Computed values

* Ga2AlPAs2 (space group Imm2): r2SCAN mean atomic volume 22.0 Å3/atom